Relaxed structures from a DFT study of Be on Al's site next to C on N's site in AlN (P63mc)

They can include metastable forms, forms that only their symmetry keeps from distorting, and reference structures, such as a clean host or a free molecule. Many lattices were held, and may come from another functional. Learned potentials proposed many of the starting structures, and made any amorphous part.

A supercell with the defect (79 Al, 1 Be, 1 C and 79 N atoms, charge +4), relaxed in r2SCAN:
160
Lattice="-12.4285 0 0 6.2142 -5.3817 9.9579 -1.5536 13.4542 0" pbc="T T T"
Al -12.478 1.823 0.02
Al -6.22 1.784 0.001
Al -10.874 4.469 0
Al -7.77 4.46 0.009
Al -1.555 4.483 0.002
Al -12.403 7.117 0
Al -9.323 7.161 0.011
Al -6.222 7.174 0.042
Al -4.652 9.872 0.006
Al -1.539 9.497 0.121
Al -10.844 9.82 0.054
Al -9.294 12.554 0.051
Al -3.358 12.736 0.095
Be -12.127 12.226 0.344
N -10.842 -0.951 1.897
N -7.756 -0.891 1.929
N -4.637 -0.897 1.886
N -1.521 -0.896 1.884
N -9.342 1.762 1.869
N -6.215 1.779 1.896
N -3.089 1.781 1.889
N 0.017 1.774 1.883
N -10.88 4.472 1.895
N -7.778 4.454 1.932
N -4.65 4.454 1.889
N -1.548 4.476 1.901
N -9.334 7.166 1.934
N -3.085 7.182 1.88
N -0.006 7.177 1.895
N -10.874 9.849 1.93
N -7.781 9.889 1.898
N -4.634 9.884 1.898
N -1.545 9.864 1.899
N -6.225 7.172 2.124
Al -4.567 6.214 2.449
Al -6.216 9.081 2.448
Al -10.873 0.857 2.488
Al -7.767 0.897 2.503
Al -4.653 0.898 2.492
Al -1.538 0.919 2.521
Al -9.353 3.551 2.485
Al -6.197 3.56 2.486
Al -3.092 3.57 2.502
Al 0.001 3.578 2.5
Al -7.844 6.22 2.453
Al -10.904 6.257 2.487
Al -1.543 6.265 2.501
Al -9.321 8.976 2.487
Al -3.113 8.956 2.513
Al 0.028 8.951 2.533
Al -10.838 11.643 2.536
Al -7.757 11.691 2.493
Al -4.653 11.674 2.504
Al -1.527 11.66 2.502
Al -6.175 7.206 4.28
N -9.318 -1.784 4.414
N -6.207 -1.761 4.378
N -3.088 -1.765 4.378
N 0 -1.796 4.387
N -7.773 0.916 4.396
N -4.649 0.903 4.388
N -1.546 0.904 4.398
N 1.545 0.887 4.384
N -9.342 3.57 4.383
N -6.192 3.579 4.383
N -3.108 3.588 4.403
N -0.005 3.581 4.395
N -4.628 6.262 4.366
N -1.567 6.275 4.401
N 1.525 6.269 4.381
N -9.335 8.995 4.371
N -6.208 9.029 4.392
N -3.096 8.96 4.387
N -0.005 8.967 4.407
N -7.76 6.289 4.606
Al -7.765 4.369 4.937
Al -9.428 7.238 4.928
Al -7.805 9.917 4.929
Al -4.61 9.909 4.938
Al -7.766 -0.876 4.981
Al -4.651 -0.881 4.977
Al -1.538 -0.879 4.998
Al 1.551 -0.895 4.996
Al -9.338 1.774 4.991
Al -6.202 1.78 4.98
Al -3.101 1.795 4.995
Al 0.004 1.795 4.999
Al -4.652 4.481 4.994
Al -1.554 4.478 4.994
Al 1.536 4.475 4.983
Al -3.107 7.174 5.001
Al -0.026 7.172 4.991
Al -1.55 9.872 4.995
Al 1.536 9.888 4.988
Al -7.77 6.299 6.747
N -6.261 -3.532 6.814
N -3.051 -3.534 6.819
N -9.35 7.208 6.84
N -0.004 -3.585 6.886
N 3.095 -3.576 6.879
N -7.775 -0.875 6.877
N -4.656 -0.893 6.878
N -1.541 -0.872 6.896
N 1.545 -0.886 6.895
N -6.209 1.803 6.883
N -3.103 1.8 6.898
N 0 1.805 6.903
N 3.097 1.802 6.896
N -7.76 4.476 6.859
N -4.678 4.524 6.902
N -1.557 4.488 6.901
N 1.551 4.493 6.891
N -3.157 7.175 6.902
N -0.012 7.179 6.887
Al -6.205 9.187 7.227
Al 3.098 3.594 7.45
Al 1.542 6.283 7.445
Al 3.092 9 7.429
Al -3.088 -1.752 7.461
Al 0 -1.79 7.479
Al 3.104 -1.776 7.458
Al -6.23 -1.749 7.453
Al -7.769 0.908 7.46
Al -4.655 0.9 7.467
Al -1.546 0.912 7.496
Al 1.541 0.901 7.486
Al -6.206 3.585 7.461
Al -3.106 3.587 7.48
Al -0.004 3.589 7.489
Al -1.564 6.281 7.472
N -6.341 7.299 7.5
Al -3.1 8.976 7.465
Al -0.006 8.977 7.466
Al -4.621 6.251 7.606
C -6.514 7.646 8.87
N -4.719 -4.487 9.148
N 4.657 -4.458 9.333
N -1.572 -4.507 9.361
N 1.554 -4.486 9.367
N -6.211 -1.807 9.356
N -3.116 -1.821 9.364
N -0.01 -1.807 9.38
N 3.108 -1.777 9.358
N -4.645 0.877 9.372
N -1.544 0.889 9.429
N 1.528 0.896 9.412
N 4.666 0.899 9.365
N -6.189 3.57 9.365
N -3.101 3.567 9.385
N 0.009 3.581 9.421
N 3.106 3.584 9.357
N -1.553 6.276 9.369
N 1.57 6.28 9.352
N -4.613 6.231 9.488
Al 3.097 1.747 9.945
Al -3.069 -3.59 9.955
Al 3.072 -3.542 9.952
Al 1.545 -0.917 9.951
Al -1.562 4.49 9.956
Al -0.031 7.182 9.953

A supercell with the defect (35 Al, 1 Be, 1 C and 35 N atoms, charge +4), relaxed in r2SCAN:
72
Lattice="-7.7678 -2.6908 -4.9789 7.7678 2.6908 -4.9789 4.6607 -8.0725 4.9789" pbc="T T T"
N 1.498 -0.902 -8.017
Al 0.02 -1.818 -7.288
N -1.688 -0.791 -7.35
Al 6.276 1.802 -5.658
N -1.538 -4.492 -5.57
N 1.561 -4.483 -5.594
N 4.669 -4.47 -5.599
N 3.109 -1.798 -5.574
N 0.024 -1.812 -5.38
N 4.669 0.903 -5.402
Al 1.535 -6.259 -5.026
Al 4.664 -6.246 -5.036
Al 3.106 -3.596 -4.984
Al 4.671 -0.989 -5.002
Al -3.098 -3.945 -4.851
Al 0.033 -3.637 -4.937
Al 1.595 -0.894 -4.931
Be -1.265 -1.225 -4.514
N 4.711 -6.236 -3.15
N -4.664 -6.271 -3.102
N -1.559 -6.269 -3.104
N 7.776 -6.285 -3.074
N 1.526 -6.247 -3.139
N -3.115 -3.588 -3.059
N 0.014 -3.617 -3.063
N 3.116 -3.575 -3.081
N 6.232 -3.567 -3.101
N 1.611 -0.88 -3.055
N 4.685 -0.897 -3.093
Al 4.659 0.917 -3.133
N 7.753 -0.844 -3.046
N -1.522 -0.947 -2.862
Al 3.122 -6.984 -2.685
Al -3.11 -7.158 -2.514
Al -0.007 -7.155 -2.529
Al 6.183 -7.19 -2.487
Al -4.709 -4.51 -2.468
Al -1.514 -4.503 -2.466
Al 1.568 -4.477 -2.494
Al 4.679 -4.448 -2.516
Al 7.769 -4.446 -2.498
Al 0.151 -1.867 -2.485
Al -3.164 -1.834 -2.485
Al 3.14 -1.787 -2.485
Al 6.23 -1.783 -2.492
Al 9.321 -1.77 -2.499
C 2.813 -8.505 -0.999
N 3.063 -7.178 -0.749
N -1.532 -9.874 -0.601
N -0.001 -7.163 -0.623
N 6.192 -7.189 -0.609
N -1.53 -4.473 -0.592
N 1.548 -4.498 -0.596
N 4.652 -4.498 -0.614
N 7.769 -4.478 -0.628
N 10.881 -4.452 -0.616
N 0.062 -1.813 -0.59
N 3.104 -1.795 -0.58
Al 4.691 -6.263 -0.013
Al -1.576 -6.246 -0.016
Al 1.494 -6.247 0.007
Al 7.688 -6.229 -0.045
Al 0.008 -3.579 0.032
Al 3.087 -3.628 -0.009
Al 6.224 -3.624 -0.015
Al 1.557 -0.897 0.044
Al -0.238 -8.807 0.094
N 1.552 -6.268 1.869
N 4.668 -6.282 1.862
N 7.746 -6.247 1.856
Al 3.109 -7.097 2.434
Al 6.229 -7.174 2.475

A supercell with the defect (35 Al, 1 Be, 1 C and 35 N atoms, charge +4), relaxed in HSE06:
72
Lattice="-7.7678 -2.6908 -4.9789 7.7678 2.6908 -4.9789 4.6607 -8.0725 4.9789" pbc="T T T"
N 1.497 -0.903 -8.017
Al 0.023 -1.819 -7.281
N -1.693 -0.784 -7.334
Al 6.276 1.801 -5.654
N -1.536 -4.494 -5.57
N 1.563 -4.485 -5.595
N 4.67 -4.469 -5.601
N 3.111 -1.799 -5.573
N 0.028 -1.816 -5.377
N 4.671 0.904 -5.404
Al 1.534 -6.26 -5.029
Al 4.661 -6.246 -5.04
Al 3.106 -3.596 -4.985
Al 4.671 -0.986 -5.002
Al 0.036 -3.638 -4.936
Al 1.596 -0.897 -4.93
Al -3.097 -3.962 -4.846
Be -1.26 -1.227 -4.519
N 4.712 -6.236 -3.154
N -4.664 -6.27 -3.103
N -1.56 -6.268 -3.105
N 7.776 -6.286 -3.074
N 1.524 -6.246 -3.142
N -3.115 -3.587 -3.06
N 0.013 -3.618 -3.062
N 3.117 -3.576 -3.081
N 6.233 -3.568 -3.102
N 1.612 -0.879 -3.054
N 4.687 -0.895 -3.091
Al 4.658 0.918 -3.121
N 7.753 -0.842 -3.046
N -1.522 -0.947 -2.868
Al 3.121 -6.978 -2.689
Al -3.11 -7.157 -2.516
Al -0.007 -7.154 -2.531
Al 6.182 -7.191 -2.485
Al -4.708 -4.509 -2.467
Al -1.513 -4.502 -2.466
Al 1.567 -4.476 -2.495
Al 4.68 -4.448 -2.518
Al 7.77 -4.446 -2.498
Al 0.15 -1.867 -2.488
Al -3.163 -1.834 -2.487
Al 3.14 -1.788 -2.485
Al 6.231 -1.783 -2.492
Al 9.322 -1.77 -2.5
C 2.822 -8.494 -0.995
N 3.063 -7.173 -0.755
N -1.533 -9.874 -0.602
N -0.003 -7.163 -0.623
N 6.192 -7.19 -0.607
N -1.53 -4.471 -0.592
N 1.546 -4.498 -0.596
N 4.653 -4.498 -0.615
N 7.769 -4.481 -0.629
N 10.879 -4.455 -0.616
N 0.062 -1.812 -0.591
N 3.104 -1.795 -0.58
Al 4.693 -6.261 -0.012
Al -1.577 -6.243 -0.017
Al 1.492 -6.246 0.006
Al 7.691 -6.232 -0.046
Al 0.008 -3.577 0.032
Al 3.085 -3.63 -0.011
Al 6.226 -3.626 -0.016
Al 1.557 -0.898 0.044
Al -0.256 -8.799 0.101
N 1.552 -6.268 1.868
N 4.667 -6.281 1.862
N 7.746 -6.248 1.856
Al 3.109 -7.1 2.431
Al 6.228 -7.174 2.474

A supercell with the defect (35 Al, 1 Be, 1 C and 35 N atoms, charge +4), relaxed in PBEsol:
72
Lattice="-7.7678 -2.6908 -4.9789 7.7678 2.6908 -4.9789 4.6607 -8.0725 4.9789" pbc="T T T"
N 1.495 -0.902 -8.018
N -1.692 -0.797 -7.355
Al 0.016 -1.817 -7.293
N -1.539 -4.489 -5.574
N 1.558 -4.477 -5.595
N 4.669 -4.467 -5.603
N 3.101 -1.799 -5.575
Al 6.278 1.803 -5.634
N 0.001 -1.799 -5.379
N 4.667 0.902 -5.387
Al 1.533 -6.255 -5.026
Al 4.678 -6.242 -5.038
Al 3.106 -3.597 -4.986
Al 4.668 -0.997 -5.002
Al -3.097 -3.911 -4.86
Al 0.028 -3.632 -4.939
Al 1.587 -0.892 -4.933
Be -1.293 -1.23 -4.502
N 4.718 -6.233 -3.151
N -4.664 -6.271 -3.104
N -1.56 -6.269 -3.106
N 7.781 -6.286 -3.07
N 1.524 -6.246 -3.138
N -3.117 -3.586 -3.053
N 0.011 -3.616 -3.064
N 3.115 -3.576 -3.082
N 6.233 -3.569 -3.102
N 1.608 -0.879 -3.056
N 4.684 -0.904 -3.091
Al 4.655 0.913 -3.138
N 7.752 -0.844 -3.048
N -1.527 -0.944 -2.853
Al 3.127 -6.987 -2.699
Al -3.111 -7.158 -2.518
Al -0.007 -7.154 -2.529
Al 6.188 -7.188 -2.492
Al -4.71 -4.509 -2.473
Al -1.517 -4.503 -2.469
Al 1.568 -4.476 -2.495
Al 4.68 -4.448 -2.518
Al 7.769 -4.449 -2.502
Al 0.147 -1.865 -2.485
Al -3.165 -1.834 -2.467
Al 3.137 -1.789 -2.486
Al 6.23 -1.786 -2.495
Al 9.321 -1.769 -2.502
C 2.801 -8.523 -1.01
N 3.062 -7.201 -0.742
N -1.521 -9.876 -0.6
N 0.005 -7.164 -0.624
N 6.189 -7.191 -0.611
N -1.529 -4.476 -0.593
N 1.552 -4.498 -0.596
N 4.65 -4.501 -0.616
N 7.768 -4.475 -0.629
N 10.885 -4.448 -0.602
N 0.065 -1.816 -0.586
N 3.104 -1.79 -0.581
Al -1.571 -6.254 -0.017
Al 4.684 -6.269 -0.016
Al 1.501 -6.249 0.007
Al 7.682 -6.226 -0.044
Al 0.009 -3.583 0.031
Al 3.091 -3.623 -0.011
Al 6.219 -3.621 -0.016
Al 1.559 -0.896 0.044
Al -0.191 -8.827 0.081
N 1.553 -6.267 1.872
N 4.667 -6.283 1.863
N 7.742 -6.246 1.859
Al 3.109 -7.099 2.44
Al 6.228 -7.174 2.476

A supercell with the defect (35 Al, 1 Be, 1 C and 35 N atoms, charge +4), relaxed in RPBE:
72
Lattice="-7.7678 -2.6908 -4.9789 7.7678 2.6908 -4.9789 4.6607 -8.0725 4.9789" pbc="T T T"
N 1.494 -0.902 -8.018
N -1.691 -0.802 -7.368
Al 0.016 -1.817 -7.295
N -1.54 -4.484 -5.574
N 1.558 -4.477 -5.595
N 4.669 -4.468 -5.603
N 3.1 -1.799 -5.576
Al 6.276 1.804 -5.619
N -0.001 -1.8 -5.38
N 4.666 0.902 -5.385
Al 1.533 -6.255 -5.026
Al 4.682 -6.242 -5.036
Al 3.106 -3.597 -4.986
Al 4.668 -0.998 -5
Al -3.098 -3.902 -4.863
Al 0.027 -3.632 -4.939
Al 1.586 -0.893 -4.933
Be -1.296 -1.233 -4.507
N -4.664 -6.27 -3.103
N -1.561 -6.269 -3.106
N 7.785 -6.287 -3.074
N 1.525 -6.247 -3.137
N 4.718 -6.235 -3.149
N -3.117 -3.582 -3.056
N 0.01 -3.616 -3.062
N 3.116 -3.576 -3.082
N 6.233 -3.569 -3.101
N 1.606 -0.879 -3.056
N 4.683 -0.903 -3.086
Al 4.652 0.911 -3.139
N 7.752 -0.844 -3.049
N -1.529 -0.943 -2.864
Al 3.127 -6.991 -2.698
Al -3.111 -7.159 -2.519
Al -0.007 -7.153 -2.529
Al 6.19 -7.188 -2.493
Al -4.709 -4.508 -2.474
Al -1.519 -4.503 -2.47
Al 1.568 -4.476 -2.495
Al 4.679 -4.449 -2.518
Al 7.769 -4.45 -2.503
Al 0.143 -1.863 -2.485
Al -3.162 -1.832 -2.467
Al 3.136 -1.789 -2.486
Al 6.23 -1.786 -2.495
Al 9.32 -1.769 -2.503
C 2.788 -8.532 -1.011
N 3.059 -7.207 -0.739
N -1.516 -9.876 -0.601
N 0.007 -7.166 -0.624
N 6.189 -7.191 -0.611
N -1.529 -4.477 -0.593
N 1.552 -4.498 -0.595
N 4.649 -4.502 -0.616
N 7.767 -4.475 -0.629
N 10.886 -4.449 -0.598
N 0.063 -1.814 -0.581
N 3.105 -1.786 -0.582
Al -1.57 -6.256 -0.017
Al 4.684 -6.27 -0.016
Al 1.501 -6.249 0.008
Al 7.68 -6.225 -0.042
Al 0.009 -3.584 0.031
Al 3.092 -3.621 -0.011
Al 6.217 -3.618 -0.017
Al 1.559 -0.895 0.045
Al -0.181 -8.832 0.076
N 1.554 -6.267 1.873
N 4.666 -6.284 1.863
N 7.741 -6.246 1.864
Al 3.109 -7.102 2.441
Al 6.227 -7.175 2.476
